compound & symmetry & system & method & remark & off-centre shift of antimony relative to the lattice site [angstrom] \\
\hline
cubic BAs & #216 & Sb$_\text{B}$, uncharged & r2SCAN & rough, as its electronic state depends on the k-points & 0.17 \\